{"compound": "rhombohedral Ba₂BiSbO₆", "method": "LAK", "remark": "doubtful: it includes the strain energy of another functional's geometry", "energy of mixing ΔE_mix (reference states: BaBiO₃ and BaSbO₃, both in space group R3̄) [meV per atom]": -166.4}